Computed values

monoclinic Ti5LaSr4O15 (space group C2/m, monoclinic) was studied in r2SCAN+U, where its elastic stiffness C46 equals 0.9 GPa.

Within DFT-r2SCAN, Ni5Ga3Sn2 (space group Cmcm) is found to have an elastic stiffness C11 of 257 GPa, an elastic stiffness C12 of 106 GPa, an elastic stiffness C13 of 103 GPa, an elastic stiffness C22 of 253 GPa, an elastic stiffness C23 of 97.4 GPa and an elastic stiffness C33 of 203 GPa.

tetragonal Rh2KP2 (space group I4/mmm, tetragonal) was studied in DFT-r2SCAN, where its elastic stiffness C11 equals 162 GPa, its elastic stiffness C12 equals 76.4 GPa, its elastic stiffness C13 equals 24.5 GPa, its elastic stiffness C33 equals 59.8 GPa, its elastic stiffness C44 equals 18.8 GPa and its elastic stiffness C66 equals 102 GPa.

orthorhombic In4PtPdBa2 (space group Amm2, orthorhombic) was studied in DFT-r2SCAN, where its elastic stiffness C11 equals 87.3 GPa, its elastic stiffness C12 equals 50.6 GPa, its elastic stiffness C13 equals 28.4 GPa, its elastic stiffness C22 equals 95.8 GPa, its elastic stiffness C23 equals 37.8 GPa and its elastic stiffness C33 equals 49.2 GPa.

triclinic Bi2V3P6O24 (space group P1, triclinic) was studied in r2SCAN+U, where its elastic stiffness C24 equals -5.3 GPa, its elastic stiffness C25 equals 4.1 GPa, its elastic stiffness C26 equals -0.8 GPa, its elastic stiffness C34 equals 1.7 GPa, its elastic stiffness C35 equals 2.3 GPa and its elastic stiffness C36 equals 1.4 GPa.

Within DFT-r2SCAN, tetragonal Ru5Zr4Sc (space group P4/mmm, tetragonal) is found to have an elastic stiffness C11 of 352 GPa, an elastic stiffness C12 of 101 GPa, an elastic stiffness C13 of 96.1 GPa, an elastic stiffness C33 of 347 GPa, an elastic stiffness C44 of 67.0 GPa and an elastic stiffness C66 of 69.6 GPa.

Within DFT-r2SCAN, CsAlSiO4 (space group Pna21) is found to have an elastic stiffness C11 of 51.1 GPa, an elastic stiffness C12 of 44.7 GPa, an elastic stiffness C13 of 39.5 GPa, an elastic stiffness C22 of 101 GPa, an elastic stiffness C23 of 23.2 GPa and an elastic stiffness C33 of 129 GPa.

cubic K3SbSe3 (space group P2_13, cubic) was studied in r2SCAN+rVV10, where its elastic stiffness C11 equals 31.3 GPa, its elastic stiffness C12 equals 9.5 GPa and its elastic stiffness C44 equals 8.9 GPa.